When CdSc4Zr (space group P4/mmm) is calculated with PET-MAD-S 1.6 (machine-learned potential), the highest Γ-point phonon frequency of the simulation cell is 206.6 cm-1.

We ran r²SCAN+SOC on ZnGePAs (space group R3m) and found that its volume per atom is 21.4 Å³/atom.

When Zr3C2 (space group P-3m1) (ε_biax = -1.5% in the (11-20) plane) is calculated with DFT (r2SCAN), the volume per atom is 15.4 Å³/atom.

We ran DFT (LDA) on CaZnAl4 (space group F-43m) (in the CaMgAl4 lattice) and found that its calculated E_gap is 0.00 eV.

We ran PET-OMAD-S (machine-learned potential) on RbNbS3 (space group Amm2) and found that its isotropic shear modulus μ (Hill approximation) is 19.06 GPa, its polycrystalline Young's modulus (Hill) is 49.89 GPa, its ν_H is 0.309, its longitudinal wave velocity of the polycrystalline aggregate is 4.215 km s⁻¹, its aggregate shear-wave velocity V_S is 2.217 km s⁻¹ and its Debye temperature from elastic wave velocities is 257.6 K.

We ran DFT (r2SCAN) on LaPd4Ag2 (space group I4/mmm) and found that its length of lattice vector a is 6.849 Å, its lattice constant c is 5.443 Å, its crystal density is 10.15 g/cm³ and its average nearest-neighbour interatomic distance is 2.756 Å.

When Sr2SnO2SeS (space group Cm) (ε_biax = -1% in the (100) plane) is calculated with PET-OMAD-S (machine-learned potential), the E_strained − E_unstrained is 1.374 meV/atom and the average in-plane stress (tensile positive) is -1.123 GPa.

We ran DFT-PBEsol on In2BP3 (space group I-4m2) and found that its volume per atom is 20.1 Å³/atom.

We ran r²SCAN+SOC on SrPbP (space group P4/nmm) and found that its volume per atom is 30.1 Å³/atom.

We ran DFT (r2SCAN) on NiCu3Mg2 (space group P-3m1) (in the NiCu3Al2 lattice) (remark: without LO-TO splitting) and found that its highest phonon wavenumber at q = 0 (without LO–TO splitting) is 343 cm-1.

When BaCaAlAu2 (space group I-4m2) is calculated with LDA+SOC (remark: doubtful: it includes the strain energy of another functional's geometry), the formation energy per atom is -0.60 eV/atom.

We ran DFT (r2SCAN) on MoSn3S6Se2 (space group C2/m) and found that its density of states within about 0.4 eV of the Fermi energy is 0.469 states/eV per atom.

When InAl2PAs2 (space group Immm) is calculated with PET-OMAD-S (machine-learned potential) (remark: without LO-TO splitting), the highest phonon wavenumber at q = 0 (without LO–TO splitting) is 284 cm-1.

We ran DFT-PBEsol on PtSi2 (space group Cmce) (on the lattice of NiSi2) and found that its electrical resistivity at 300 K is 22.1 μΩ cm.

We ran EAM (force field) on AgCu2Al (space group I4/mmm) and found that its min. optical phonon freq. at Γ (imag. as negative) is 142.2 cm-1.

When CuPN2 (space group I-42d) (ε_biax = -1.6% in the (110) plane) is calculated with r²SCAN+D3(BJ), the volume per atom is 9.3 Å³/atom.

We ran hybrid DFT (HSE06) on Ba2CrSbO6 (space group Fm-3m) (+1.5% biaxial (111) strain at constant perpendicular cell length) (remark: without LO-TO splitting) and found that its highest phonon wavenumber at q = 0 (without LO–TO splitting) is 730 cm-1.

When Mg2CdZnO4 (space group Cm) (ε_biax = +1% in the (001) plane) is calculated with r²SCAN+D3(BJ)-ATM, the min. optical phonon freq. at Γ (imag. as negative) is 76.40 cm-1, the average high-frequency dielectric constant is 3.654 and the direction-averaged n(0) is 1.911.

When K2NiF4-type Rb2ZnF4 (space group I4/mmm) is calculated with DFT (r2SCAN) (remark: without LO-TO splitting), the highest phonon wavenumber at q = 0 (without LO–TO splitting) is 371 cm-1.

We ran DFT (r2SCAN) on GaAlB2N4 (space group Pm) (ε_biax = -1.5% in the (010) plane) and found that its length of lattice vector a is 4.553 Å, its length of lattice vector b is 2.849 Å, its lattice constant c is 4.963 Å, its crystal density is 4.497 g/cm³, its average nearest-neighbour interatomic distance is 1.654 Å and its shortest N–neighbor distance in the first coordination shell is 1.527 Å.

We ran rev-vdW-DF2 on In2Al2PAs3 (space group P-4m2) (ε_biax = +1% in the (110) plane) and found that its volume per atom is 25.9 Å³/atom.

We ran PET-OMAD-S (machine-learned potential) on AuZn (space group P-6m2) (remark: without LO-TO splitting) and found that its highest phonon wavenumber at q = 0 (without LO–TO splitting) is 164 cm-1.

We ran GW (G0W0@PBE) on In2GaP3 (space group P3m1) (-2.25% biaxial (0001) strain at constant perpendicular cell length) and found that its calculated E_gap is 1.33 eV.

We ran SCAN on Hf3TiC4 (space group P4/mmm) and found that its calculated E_gap is 0.00 eV.